First-principles data

formula & symmetry & case & method & remark & result \\
\hline
SrPd$_{2}$InSn & - & (100) film, about 9 Å thick (on the ordered crystal's own axes) & HSE06 & - & density of states within about 0.2 eV of the Fermi level 0.481 states/eV per atom \\
La$_{3}$Cu$_{2}$Sn$_{2}$ & No. 71 & (100) face, 8.8 Å film & LDA & - & density of states within about 0.2 eV of the Fermi level 1.056 states/eV per atom; largest spin moment on one atom 0.000 μB \\
PtCuAl & No. 164 & (11$\bar{2}$0) face, 8.5 Å film & r2SCAN & - & density of states within about 0.2 eV of the Fermi level 0.332 states/eV per atom \\
La$_{3}$RhAl$_{3}$Sn$_{2}$ & No. 189 & (10$\bar{1}$0) face, 6.4 Å film & rev-vdW-DF2 & - & density of states within about 0.2 eV of the Fermi level 0.854 states/eV per atom \\
Lu$_{2}$Au$_{2}$Sn & No. 136 & (101) face, 10.5 Å film & PBEsol & doubtful: this method may have relaxed the cell to another structure than the given one & density of states within about 0.2 eV of the Fermi level 0.537 states/eV per atom \\
Pd$_{2}$Ni & - & (001) film, about 12 Å thick ({110} on the underlying cubic axes), with Rh for the outermost Pd & PBEsol & - & density of states within about 0.2 eV of the Fermi level 1.534 states/eV per atom; spin polarisation near the Fermi level -57.83 %; largest spin moment on one atom 1.097 μB \\
rutile ruthenium oxide & - & (110) face, 15.8 Å film & PBEsol & - & density of states within about 0.2 eV of the Fermi level 0.619 states/eV per atom \\
Sn$_{2}$Te$_{2}$Se & No. 166 & - & v2-sregTM & - & density of states within about 0.2 eV of the Fermi level 0.452 states/eV per atom \\